## orthorhombic ScNbMoGa (Cmm2)
MS-PBEl results
D(E) averaged from about 0.4 eV below to about 0.4 eV above E_F: 0.682 states/eV per atom